reaction of WH3Br2 with H2 to form WH4Br and HBr in the gas phase
functional: r²SCAN-D4//ωB97X-D3(BJ)
remark: the same calculation in ωB97M-V missed its lab check on transition metals' reaction enthalpies; strong spin-orbit coupling is left out
heat of reaction ΔH at 298 K: 153.2 kJ mol⁻¹

reaction of Ti(NH2)Cl3 with NH3 to form Ti(NH2)2Cl2 and HCl in the gas phase
functional: CCSD(T)//ωB97X-D3(BJ)
remark: the same calculation in ωB97M-V missed its lab check on transition metals' reaction enthalpies
heat of reaction ΔH at 298 K: 64.4 kJ mol⁻¹

addition VOCl3(g) + BCl3(g) → V(BCl2O)Cl4(g)
functional: CCSD(T)//ωB97X-D3(BJ)
remark: not checked against measurements
heat of reaction ΔH at 298 K: 53.4 kJ mol⁻¹

the gas-phase protolysis Pt(CH3)3Cp + HCl → Pt(CH3)3Cl + CpH
functional: PW6B95-D3(BJ)//ωB97X-D3(BJ)
remark: the same calculation in ωB97M-V missed its lab check on transition metals' reaction enthalpies
heat of reaction ΔH at 298 K: 43.6 kJ mol⁻¹

reaction of Al(C2H5)I2 with HI to form AlI3 and C2H6 in the gas phase
functional: CCSD(T)//ωB97X-D3(BJ)
heat of reaction ΔH at 298 K: -138.5 kJ mol⁻¹

the gas-phase ligand exchange TaH2Br3 + AlH3 → TaH3Br2 + AlH2Br
functional: ωB97M-V//ωB97X-D3(BJ)
remark: not checked against measurements
heat of reaction ΔH at 298 K: -14.7 kJ mol⁻¹
Gibbs free energy change for the reaction at 100 °C and 1 bar: -25.3 kJ mol⁻¹
Gibbs free energy change for the reaction at 200 °C and 1 bar: -28.8 kJ mol⁻¹
Gibbs free energy change for the reaction at 300 °C and 1 bar: -32.4 kJ mol⁻¹
Gibbs free energy change for the reaction at 400 °C and 1 bar: -36.0 kJ mol⁻¹

vapor-phase ligand metathesis of CoCl2 with AlH(CH3)2 giving CoHCl and Al(CH3)2Cl
functional: CCSD(T)//ωB97X-D3(BJ)
remark: not checked against measurements
heat of reaction ΔH at 298 K: -15.9 kJ mol⁻¹

the gas-phase oxidative addition IrCl(CO)3 + SiH2Cl2 → Ir(SiH2Cl)Cl2(CO)3
functional: r²SCAN-D4//ωB97X-D3(BJ)
remark: the same calculation in ωB97M-V missed its lab check on transition metals' reaction enthalpies
heat of reaction ΔH at 298 K: 21.2 kJ mol⁻¹

gas-phase reaction Ru(C2H5)Cp(CO)2 + C6H5OH → Ru(OC6H5)Cp(CO)2 + C2H6, second reactant: a molecular model of a phenolic hydroxyl; surface modeled: an oxidised carbon mask, or a resist
functional: r²SCAN-D4//ωB97X-D3(BJ)
remark: not checked against measurements
heat of reaction ΔH at 298 K: -14.3 kJ mol⁻¹

oxidative addition Mo(C6H6)(CO)2(g) + CH3OH(g) → MoH(C6H6)(CH3O)(CO)2(g)
functional: PBE0-D3(BJ)//ωB97X-D3(BJ)
remark: the same calculation in ωB97M-V missed its lab check on transition metals' reaction enthalpies; the path may end in a higher isomer of the product
heat of reaction ΔH at 298 K: -53.2 kJ mol⁻¹

gas-phase oxidative addition Mo(EtCp)2 + HI → MoH(EtCp)2I
functional: PW6B95-D3(BJ)//ωB97X-D3(BJ)
remark: the same calculation in ωB97M-V missed its lab check on transition metals' reaction enthalpies
heat of reaction ΔH at 298 K: -203.2 kJ mol⁻¹

vapor-phase ligand metathesis of TiH2Cl2 with BH3 giving TiH3Cl and BH2Cl
functional: ωB97M-V//ωB97X-D3(BJ)
remark: not checked against measurements
heat of reaction ΔH at 298 K: 103.1 kJ mol⁻¹
Gibbs free energy change for the reaction at 100 °C and 1 bar: 99.7 kJ mol⁻¹
Gibbs free energy change for the reaction at 200 °C and 1 bar: 98.7 kJ mol⁻¹
Gibbs free energy change for the reaction at 300 °C and 1 bar: 97.6 kJ mol⁻¹
Gibbs free energy change for the reaction at 400 °C and 1 bar: 96.5 kJ mol⁻¹

reaction of AlHF2 with H2 to form AlH2F and HF in the gas phase
functional: CCSD(T)//ωB97X-D3(BJ)
heat of reaction ΔH at 298 K: 176.1 kJ mol⁻¹

gas-phase ligand exchange via proton transfer AlCl3 + CH3C(O)OH → Al(CH3C(O)O)Cl2 + HCl
functional: CCSD(T)//ωB97X-D3(BJ)
heat of reaction ΔH at 298 K: -71.0 kJ mol⁻¹

abstraction SiCl(CH3)3(g) + OH(g) → SiCl(CH2)(CH3)2(g) + H2O(g)
functional: PBE0-D3(BJ)//ωB97X-D3(BJ)
heat of reaction ΔH at 298 K: -64.7 kJ mol⁻¹

the gas-phase ligand exchange TaBr5 + TiCl4 → TaBr4Cl + TiBrCl3
functional: PW6B95-D3(BJ)//ωB97X-D3(BJ)
remark: not checked against measurements
heat of reaction ΔH at 298 K: -2.6 kJ mol⁻¹